* bare Ge(100) in the p(2×2) buckled-dimer reconstruction, Cl atom (bonded to Ge of the surface) of reacted SiCl4 (split into Cl3Si (on Ge) and Cl (on Ge)), surface concentration Γ = 0.78 nm⁻²: r²SCAN+rVV10 (remark: other products may be lower) Cl–Ge bond length to the surface 2.19 Å, height along the surface normal, measured from the adsorbate-free slab's topmost heavy atom 1.6 Å
* clean α-Al2O3(0001), Cl atom (in Cl3Ge; bonded to Ge; one of 2 alike) of reacted GeCl4 (split into Cl3Ge (on Al and O) and Cl (on Al)), surface concentration Γ = 0.73 nm⁻²: r²SCAN+rVV10 (remark: other products may be lower) r(Cl-Ge) 2.08 Å, height along the surface normal, measured from the adsorbate-free slab's topmost heavy atom 2.8 Å
* clean Si-Co-Si trilayer-terminated CoSi2(111), Cl atom (in Cl3Ge; bonded to Ge, and to Si of the surface) of reacted GeCl4 (split into Cl3Ge (on Co and Si) and Cl (on Co and Si)), surface concentration Γ = 0.91 nm⁻²: r²SCAN+rVV10 (remark: other products may be lower) r(Cl-Ge) 2.61 Å, Cl–Si bond length to the surface 2.22 Å, height along the surface normal, measured from the adsorbate-free slab's topmost heavy atom 2.1 Å